First-principles data

At the GGA-PBEsol level, the (010) surface plane of monoclinic AuSc4Se3 in P2/c, monoclinic (t_film = 7.7 Å) shows a surface energy σ of 1.31 J/m².
According to GGA-PBEsol, the (100) surface plane of tetragonal SbSr2 in I4/mmm, tetragonal (t_film = 7.4 Å) has a surface energy σ of 0.56 J/m².
At the MACE-MPA-0 (machine-learned potential) level, the (010) surface plane of monoclinic Ag5BiTe6 in C2/m, monoclinic (t_film = 12.4 Å) shows a surface energy σ of 0.32 J/m².
At the r²SCAN level, the (110) surface of Sr2PdNiAs4 in Amm2 (7.8 Å film) shows a surface energy σ of 0.76 J/m².
According to BEEF-vdW, the (110) surface of TiAu2Cu in P4/mmm (8.4 Å film) (remark: doubtful: it includes the strain energy of another functional's geometry) has a surface energy σ of 1.19 J/m².
According to HSE, the (100) surface of In2BSb3 in I-4m2 (4.2 Å film) (remark: doubtful: it includes the strain energy of another functional's geometry) has a surface energy σ of 0.34 J/m².
At the HISS level, the (110) surface plane of orthorhombic O3SnSr in Cmcm, orthorhombic (t_film = 6.1 Å) (remark: doubtful: it includes the strain energy of another functional's geometry) shows a surface energy σ of 1.15 J/m².
According to r²SCAN, the (11-20) surface plane of rhombohedral Ba2GePd in R3m, rhombohedral (t_film = 6.7 Å) has a surface energy σ of 0.57 J/m².
At the GGA-PBEsol level, the (100) surface of MgYSn2 in I4/mmm (6.8 Å film) shows a surface energy σ of 0.79 J/m².
According to r²SCAN, the (110) surface plane of monoclinic F4IrO2Rb2 in C2/m, monoclinic (t_film = 10.3 Å) has a surface energy σ of 0.25 J/m².
According to r²SCAN, the (100) surface plane of monoclinic Al3Ni2Ru3Ti2 in C2/m, monoclinic (t_film = 11.9 Å) has a surface energy σ of 2.44 J/m².
According to HSE, the (100) surface plane of tetragonal BaPd2Sb2 in P4/nmm, tetragonal (t_film = 7.1 Å) (remark: doubtful: it includes the strain energy of another functional's geometry) has a surface energy σ of 0.72 J/m².
According to MACE-MPA-0 (machine-learned potential), the (010) surface plane of monoclinic Rh2Y2Zn in C2/c, monoclinic (t_film = 5.3 Å) has a surface energy σ of 1.14 J/m².
According to r2SCAN+SOC, the (110) surface of Y2ZnIn in P4/mmm (12.7 Å film) has a surface energy σ of 1.10 J/m².
At the GGA-PBEsol level, the (010) surface plane of monoclinic AgHgRbSe2 in C2/m, monoclinic (t_film = 4.4 Å) shows a surface energy σ of 0.21 J/m².
According to HSE, the (100) surface plane of tetragonal Ga3LaNi in I-4m2, tetragonal (t_film = 4.2 Å) (remark: doubtful: it includes the strain energy of another functional's geometry) has a surface energy σ of 1.12 J/m².
At the r²SCAN level, the (110) surface of NiB in I41/amd (5.2 Å film) shows a surface energy σ of 1.67 J/m².
According to r²SCAN, the (100) surface plane of tetragonal Ba4Bi2O in I4mm, tetragonal (t_film = 5.2 Å) has a surface energy σ of 0.44 J/m².
According to GGA-PBEsol, the (100) surface of Zr4NiS8 in C2/m (12.5 Å film) has a surface energy σ of 1.48 J/m².
According to r²SCAN, the (101) surface plane of tetragonal In2Pt in I4/mcm, tetragonal (t_film = 4.2 Å) has a surface energy σ of 0.78 J/m².
At the GGA-PBEsol level, the (110) surface plane of tetragonal Al4CuIr3 in P4/mmm, tetragonal (t_film = 10.5 Å) shows a surface energy σ of 1.93 J/m².
At the r²SCAN level, the (10-10) surface plane of trigonal MgS3Sr2 in P-3m1, trigonal (t_film = 14.0 Å) shows a surface energy σ of 0.93 J/m².
At the r2SCAN+SOC level, the (100) surface of Ta2InSe2S2 in Imm2 (6.8 Å film) (remark: doubtful: it includes the strain energy of another functional's geometry) shows a surface energy σ of 0.88 J/m².
At the HISS level, the (010) surface plane of rhombohedral Bi4CdGa4S in R3m, rhombohedral (t_film = 6.6 Å) (remark: doubtful: it includes the strain energy of another functional's geometry) shows a surface energy σ of 0.40 J/m².